{"compound": "TaMoCo2", "space_group": "Cmmm", "method": "GGA-PBEsol", "remark": "without LO-TO splitting", "highest optical phonon frequency at Γ [cm^-1]": 263}
{"compound": "MgAgSe2O6", "space_group": "C2/m", "method": "r²SCAN", "density of states N(E) averaged over approximately E_F ± 0.4 eV [states/eV per atom]": 0.211}
{"compound": "CsK3AuCl3", "space_group": "Pm-3m", "system": "+3% biaxial strain in the (111) plane, other dimensions held", "method": "r²SCAN", "mean nearest-neighbour distance [Å]": 3.381, "shortest Cl nearest-neighbour distance [Å]": 3.381, "distance from Cl to its farthest first-shell neighbor [Å]": 3.381}
{"compound": "LiSePS", "space_group": "Pm", "method": "r²SCAN", "remark": "without LO-TO splitting", "highest optical phonon frequency at Γ [cm^-1]": 530}
{"compound": "GeNH6F", "space_group": "R3m", "method": "DFT-LDA", "cell volume per atom [Å3/atom]": 10}
{"compound": "TiAlCu2", "space_group": "P4/nmm", "method": "HSE", "density of states N(E) averaged over approximately E_F ± 0.2 eV [states/eV per atom]": 0.456}
{"compound": "BaCaZnBi2", "space_group": "Cmc21", "system": "+1.5% biaxial strain in the (001) plane", "method": "GGA-PBEsol", "cell volume per atom [Å3/atom]": 33}
{"compound": "Cs2TiBr5I", "space_group": "I4mm", "system": "-0.5% biaxial strain in the (110) plane", "method": "r²SCAN", "cell volume per atom [Å3/atom]": 37}
{"compound": "CuAl2Se3I", "space_group": "Cm", "method": "DFT-LDA", "calculated E_gap [eV]": 1.1}
{"compound": "ordered Mg0.2Cd0.8O", "space_group": "I-4", "system": "-1.5% uniaxial strain along [001]", "method": "r²SCAN+D4", "E_strain [meV atom⁻¹]": 0.277, "σ (uniaxial, tension positive) [GPa]": -0.366}
{"compound": "BaTiAs2", "space_group": "P63/mmc", "system": "+3.6% biaxial strain in the (0001) plane, other dimensions held", "method": "GGA-PBEsol", "lowest zone-center optical phonon frequency (negative if imaginary) [cm^-1]": 60.59}
{"compound": "LiCaCoH6", "space_group": "F-43m", "system": "-1% biaxial strain in the (110) plane", "method": "DFT-LDA", "cell volume per atom [Å3/atom]": 8}
{"compound": "KAgCl2", "space_group": "R-3m", "system": "on the lattice of KAuCl2", "method": "HSE", "mean nearest-neighbour distance [Å]": 2.533, "average nearest-neighbor distance at the 2-coordinate Ag site [Å]": 2.321}
{"compound": "Cd2Si3GeO10", "space_group": "P-1", "method": "MACE-MPA-0 (machine-learned potential)", "cell volume per atom [Å3/atom]": 11}
{"compound": "ScInN2", "space_group": "P3m1", "system": "-4.5% uniaxial strain along [1-100], other dimensions held", "method": "HSE", "calculated E_gap [eV]": 2.5}
{"compound": "BaSiF6", "space_group": "Fm-3m", "system": "+3% biaxial strain in the (001) plane", "method": "r²SCAN+D3(BJ)", "remark": "without LO-TO splitting", "highest optical phonon frequency at Γ [cm^-1]": 710}